[CCSD(T)//ωB97X-D3(BJ)] homogeneous gas reaction in which MoOCl3 and SiH2Cl2 swap ligands to yield MoH(O)Cl2 and SiHCl3 (remark: not checked against measurements; its basis overbinds saddles with such heavy atoms, so the barrier is probably too low): enthalpy of activation at 298 K (doublet pathway, from separated reactants) = 45.2 kJ/mol
[RPBE] Nb_4 on clean RuAl(110), unreacted on the surface (remark: the same calculation in r2SCAN+rVV10 missed its lab check): E(heaped or upright) − E(flat-lying) = 1.76 eV